{"compound": "In₄GaP₂As₃", "space_group": "#160", "method": "hybrid DFT (HSE06)", "calculated smallest direct gap [eV]": 0.693}
{"compound": "Ti₂Al₂BaO₈", "space_group": "#147", "method": "evGW0@PBEsol", "calculated smallest direct gap [eV]": 7.107}
{"compound": "HfAu₂BaS₄", "space_group": "#23", "system": "on the lattice of BaAu2HfSe4", "method": "B1WC", "calculated smallest direct gap [eV]": 2.941}
{"compound": "In2AlAs3", "space_group": "Imm2", "method": "HSE06@PBE", "calculated smallest direct gap [eV]": 0.999}